DFT results

With PBEsol, we obtain for SnZn$_2$SiO$_6$ [R3, #146] ((0001) biaxial strain, ε = +2.4%) a strain normal to the (0001) plane of -1.598 %.

With PBEsol, we obtain for CV$_2$ [P-3m1, #164] ((0001) biaxial strain, ε = +0.75%) a strain normal to the (0001) plane of -0.339 %.

Calculations on BiSb$_5$Te$_6$ [P3m1, #156] ((0001) biaxial strain, ε = +1.6%) with PBE+D3(BJ) yield a strain normal to the (0001) plane of -1.710 %.

Calculations on NbWS3Se [P3m1] (-1.5% biaxial strain in the (0001) plane) with rev-vdW-DF2 yield a strain normal to the (0001) plane of 0.450 %.

With PBE+D3(BJ), we obtain for Zn$_2$PCl [P3m1, #156] ((0001) biaxial strain, ε = -2.4%) a strain normal to the (0001) plane of 1.257 %.

With PBE, we obtain for 2H-carborundum [P6$_3$mc, #186] ((0001) biaxial strain, ε = +2%) a strain normal to the (0001) plane of -0.356 %.

With PBE, we obtain for alpha-quartz silicon dioxide ((0001) biaxial strain, ε = -2.4%) a strain normal to the (0001) plane of 0.481 %.

Calculations on BiSb$_7$Te$_{12}$ [R3m, #160] ((0001) biaxial strain, ε = +1%) with PBE+D3(BJ) yield a strain normal to the (0001) plane of -1.107 %.

Calculations on gray antimony (Sb) ((0001) biaxial strain, ε = +1.2%) with PBE yield a strain normal to the (0001) plane of -1.260 %.

Calculations on Sr2Ag5Zn5 [P6mm] (+0.5% biaxial strain in the (0001) plane) with PBE yield a strain normal to the (0001) plane of -0.312 %.

With PBEsol, we obtain for Sn$_3$Ge$_5$ [P3m1, #156] ((0001) biaxial strain, ε = -0.5%) a strain normal to the (0001) plane of 0.205 %.

With PBEsol, we obtain for scandium orthoaluminate (ScAlO$_3$) [R3, #146] ((0001) biaxial strain, ε = -0.5%) a strain normal to the (0001) plane of 0.391 %.

Calculations on Mn$_4$MgS$_6$ [R-3, #148] ((0001) biaxial strain, ε = -1.2%) with PBEsol yield a strain normal to the (0001) plane of 0.260 %.

Calculations on Al$_2$Ti$_4$CN [P-3m1, #164] ((0001) biaxial strain, ε = -1.5%) with PBEsol yield a strain normal to the (0001) plane of 0.901 %.

With PBE, we obtain for Re$_3$MoS$_4$Te$_4$ [R3m, #160] ((0001) biaxial strain, ε = +3%) a strain normal to the (0001) plane of -2.290 %.

Calculations on 2H-copper(I) gallium oxide ((0001) biaxial strain, ε = +3%) with PBE yield a strain normal to the (0001) plane of -1.228 %.

Calculations on Sr2CaO3 [P-3m1] (-1.2% biaxial strain in the (0001) plane) with PBE yield a strain normal to the (0001) plane of 0.708 %.

Calculations on In$_2$Sc$_2$YN$_5$ [R-3m, #166] ((0001) biaxial strain, ε = -0.8%) with PBEsol yield a strain normal to the (0001) plane of 0.431 %.

With PBE+D3(BJ), we obtain for Al2SeS [R3m] (-1.2% biaxial strain in the (0001) plane) a strain normal to the (0001) plane of 0.625 %.

Calculations on Mo$_3$WN$_4$ [P6$_3$mc, #186] ((0001) biaxial strain, ε = +2%) with r2SCAN yield a strain normal to the (0001) plane of -1.301 %.

With PBEsol, we obtain for RuBiO$_3$ [R3c, #161] ((0001) biaxial strain, ε = +3%) a strain normal to the (0001) plane of -2.938 %.

Calculations on copper gallium disulfide (CuGaS$_2$) [P3m1, #156] ((0001) biaxial strain, ε = -4.5%) with PBE yield a strain normal to the (0001) plane of 2.844 %.

With rev-vdW-DF2, we obtain for Mo$_2$SSe$_3$ [P3m1, #156] ((0001) biaxial strain, ε = +1%) a strain normal to the (0001) plane of -0.477 %.

Calculations on NaAuC2N2 [R-3] (-1% biaxial strain in the (0001) plane) with r2SCAN yield a strain normal to the (0001) plane of 0.462 %.

With PBE, we obtain for Cu$_3$Ni [R-3m, #166] ((0001) biaxial strain, ε = -1%) (remark: doubtful) a strain normal to the (0001) plane of 0.671 %.

With PBEsol, we obtain for AlGa$_2$AsSb$_2$ [P3m1, #156] ((0001) biaxial strain, ε = +1%) a strain normal to the (0001) plane of -0.514 %.

With r²SCAN+rVV10, we obtain for graphite (carbon) [P6$_3$/mmc, #194] ((0001) biaxial strain, ε = +2%) a strain normal to the (0001) plane of 0.437 %.

With PBEsol, we obtain for Na3LiCl3I [R3m] (-1% biaxial strain in the (0001) plane) a strain normal to the (0001) plane of 0.801 %.

Calculations on Ni$_2$CoFe [R-3m, #166] ((0001) biaxial strain, ε = -1%) with PBEsol yield a strain normal to the (0001) plane of 0.499 %.

With PBE, we obtain for Ga$_3$PAs$_2$ [P3m1, #156] ((0001) biaxial strain, ε = +0.5%) a strain normal to the (0001) plane of -0.204 %.

With PBE+D3(BJ), we obtain for MoW$_2$TaS$_8$ [P-6m2, #187] ((0001) biaxial strain, ε = +0.5%) a strain normal to the (0001) plane of -0.139 %.

With PBE, we obtain for SnSi$_5$C$_6$ [P3m1, #156] ((0001) biaxial strain, ε = +2.25%) a strain normal to the (0001) plane of -0.473 %.